DFT results

| formula | symmetry | theory | lowest optical-branch frequency at the BZ center (negative for an imaginary mode) [1/cm] |
|---|---|---|---|
| ZnPd3Mg4 | R-3m, #166 | PET-MAD-S 1.6 (machine-learned potential) | 76.81 |
| NiPd2CoFe4 | I4/mmm, #139 | SevenNet-l3i5 (machine-learned potential) | -134.1 |